First-principles data

Within DFT-r2SCAN, CaMgPt$_2$P$_2$ (space group P-3m1) is found to have a cell volume per atom of 19 Å³ per atom.
The (132) surface of Cd$_5$OS$_4$ (space group I-4) was studied in r2SCAN+rVV10, where its surface energy per unit area equals 0.6 J/m2.
Cu2MnIn (space group Fm-3m) was studied in DFT-r2SCAN, where its shear modulus μ equals 38 GPa and its Young's modulus E equals 101 GPa.
The (100) surface of CaNbF$_6$ (space group R-3m) was studied in DFT-r2SCAN, where its ionization potential (IP) equals 4.2 eV.